Simulation summary

With HSEsol, we obtain for strontium pyroantimonate (Fd-3m) an E_form of -2.17 eV per atom.
With DFT-HSE06, we obtain for CaV4O9 (P4/n) a net magnetization of 0.00 μB/atom.
With DFT (LDA), we obtain for Ge18Mg24Sr5 (Cmmm) a modulus of rigidity (G) of 38 GPa and a modulus of elasticity of 92 GPa.
Calculations on the (10-14) surface of Cs2NaGdHF5 (P3m1) with DFT-r2SCAN yield a surface energy γ of 0.36 J/m².